At the rev-vdW-DF2 level, ring-opening reaction of cyclo[C(CHC)CCHCHCCH(O)]* to adsorbed CCHCHCC(CHC)CHO over Ru(10-15) shows a breaking C–C bond length in the transition state of 1.97 angstrom, a magnitude of the TS imaginary frequency with the slab atoms held fixed of 500 1/cm, a net QTAIM charge on the adsorbate in the transition state of -1.76 e and a ΔZPE‡ (forward) of -0.09 eV.